Simulation summary

Crystal & Space group & Case & Method & Result \\
\hline
Ta2NbN3 & P-62m, No. 189 & (10-10) surface, 4.5 Å film & GGA-PBEsol & DOS near EF (about ±0.2 eV) 0.970 states/eV per atom \\
LiZrTa & P63/mmc, No. 194 & (10-10) surface, 8.2 Å film & GGA-PBE & DOS near EF (about ±0.2 eV) 0.894 states/eV per atom \\
211 MAX phase V2AlC & - & - & GGA-PBEsol & DOS near EF (about ±0.2 eV) 0.550 states/eV per atom \\
Pd & - & (001) slab, about 10 Å thick, with Au for the outermost Pd & GGA-PBEsol & DOS near EF (about ±0.2 eV) 1.292 states/eV per atom \\
monoclinic CoGe & C2/m & (100) surface, 11.3 Å film & DFT-LDA & DOS near EF (about ±0.2 eV) 0.699 states/eV per atom \\
Ru3Rh & Cmcm, No. 63 & - & GGA-PBEsol & DOS near EF (about ±0.2 eV) 1.052 states/eV per atom \\
In & Fm-3m & (110) surface, 9.8 Å film & GGA-PBE & DOS near EF (about ±0.2 eV) 0.587 states/eV per atom \\
Ti2CN & R-3m, No. 166 & - & vdW-DF2 & DOS near EF (about ±0.2 eV) 0.352 states/eV per atom; average Fermi velocity 5.656 10⁵ m/s \\